DFT results

NdY3S6 (P21/m), (010) surface, 5.9 Å film / PBEsol (remark: doubtful: the run may have ended in a false, metastable or unconverged electronic or spin state) / ionization potential: 4.83 eV
AgCuAl2S4(100) (I-42m), 13.3-Å-thick slab / r2SCAN+D3(BJ)-ATM / ionization potential: 6.05 eV
Cd2Zn2Se3Te(11-20) (R3m), 6.3-Å-thick slab / PBEsol / ionization potential: 5.49 eV
CaAuP(11-20) (P6_3/mmc), 6.3-Å-thick slab / HSE06 / ionization potential: 4.58 eV